| formula | space group | functional | result |
|---|---|---|---|
| K₆InF₁₂ | R-3, no. 148 | r²SCAN | bulk modulus 28 GPa |
| MgAs4 | P21/c | r2SCAN with spin–orbit coupling | r2SCAN gap with the coupling 0.36 eV |